[r2SCAN] TiO2-II (Pbcn): longest Ti bond length in the first coordination shell = 2.096 Å
[r2SCAN] Ti4Ta4CrMo (No. 2), (001)-plane biaxial strain: -2.4%: longest Ti bond length in the first coordination shell = 3.365 Å, strain component in the direction normal to (001) = 2.300 %
[r2SCAN+D3(BJ)] ordered Zr0.5Ti0.5Te2 (No. 12), at 3 gigapascals: longest Ti bond length in the first coordination shell = 2.767 Å, volumetric strain = -7.774 %
[r2SCAN] Ti3GaC (Cmcm), -1.6% uniaxial strain along [001]: longest Ti bond length in the first coordination shell = 2.115 Å, mean ε_trans = 0.381 %
[r2SCAN] B19 TiPt, (001)-plane biaxial strain: +1%: longest Ti bond length in the first coordination shell = 3.019 Å, strain component in the direction normal to (001) = -0.742 %
[r2SCAN] TiSi3C4 (No. 25): longest Ti bond length in the first coordination shell = 2.036 Å
[PBEsol] Ti4ZnCoN2 (Amm2), -2.4% biaxial strain in the (010) plane: longest Ti bond length in the first coordination shell = 2.084 Å, strain component in the direction normal to (010) = 1.469 %
[r2SCAN] Ti3MoSi2 (No. 42), -1% strain applied along the [010] axis: longest Ti bond length in the first coordination shell = 3.305 Å, mean ε_trans = 0.244 %
[r2SCAN+D3(BJ)] Ti2HgCl4 (No. 12), at 1 gigapascals: longest Ti bond length in the first coordination shell = 2.764 Å, volumetric strain = -5.085 %
[r2SCAN] Ti3MoIr2 (No. 65), (001)-plane biaxial strain: +0.5%: longest Ti bond length in the first coordination shell = 2.712 Å, strain component in the direction normal to (001) = -0.470 %
[r2SCAN] Ti2ZnGe3 (Amm2), -1% biaxial strain in the (100) plane: longest Ti bond length in the first coordination shell = 3.219 Å, strain component in the direction normal to (100) = 0.704 %
[r2SCAN] Zr2TiNb6 (No. 69), at 3 gigapascals: longest Ti bond length in the first coordination shell = 3.294 Å, volumetric strain = -2.172 %
[r2SCAN] TiSi2-type TiGe2, -1% strain applied along the [001] axis: longest Ti bond length in the first coordination shell = 2.923 Å, mean ε_trans = 0.247 %
[r2SCAN] MgScTiCSn (No. 47): longest Ti bond length in the first coordination shell = 2.139 Å
[r2SCAN] MgZrTiO5 (No. 36), at 4 gigapascals: longest Ti bond length in the first coordination shell = 2.165 Å, volumetric strain = -2.338 %
[r2SCAN] KLaTi2O6 (No. 12), +1% strain applied along the [010] axis: longest Ti bond length in the first coordination shell = 1.973 Å, mean ε_trans = -0.225 %
[r2SCAN+D3(BJ)] ordered Zr1.5Ti1.5Te2 (No. 38): longest Ti bond length in the first coordination shell = 3.610 Å
[r2SCAN+D3(BJ)] HfTiSe4 (P2/m), -2% biaxial strain in the (100) plane: longest Ti bond length in the first coordination shell = 2.562 Å, strain component in the direction normal to (100) = 0.984 %
[HSE06] ordered PbZr0.5Ti0.5O3 (No. 8), (010)-plane biaxial strain: -3%: longest Ti bond length in the first coordination shell = 1.894 Å, strain component in the direction normal to (010) = 2.015 %
[r2SCAN] MgLa2TiO6 (No. 12), +1.2% strain applied along the [001] axis: longest Ti bond length in the first coordination shell = 1.960 Å, mean ε_trans = -0.335 %
[r2SCAN] β-TiCu3, -3% strain applied along the [010] axis: longest Ti bond length in the first coordination shell = 2.640 Å, mean ε_trans = 1.053 %